According to GGA-PBEsol, D03 Cu₃Al has a near-Fermi-level density of states (DOS, window half-width ≈ 0.2 eV) of 0.265 states/eV per atom, a ⟨v_F⟩ of 11.81 10⁵ m/s and a relative energy vs. the Pmmm polymorph of -28.13 meV atom⁻¹. At the PBE+D3(BJ) level, K2AuInI6 (P4/mmm) (at 6 GPa) (remark: doubtful) shows a near-Fermi-level density of states (DOS, window half-width ≈ 0.2 eV) of 0.099 states/eV per atom. At the GGA-PBE level, ZrPt₂NiGe₄ (Pm) (under uniaxial strain of -2% in the [010] direction) shows a near-Fermi-level density of states (DOS, window half-width ≈ 0.2 eV) of 0.500 states/eV per atom, a ΔE vs. the undeformed cell of 1.711 meV atom⁻¹ and a uniaxial stress σ (positive in tension) of -1.616 GPa. According to r2SCAN+rVV10, HfTa₂CN₂ (P3m1) has a near-Fermi-level density of states (DOS, window half-width ≈ 0.2 eV) of 0.362 states/eV per atom.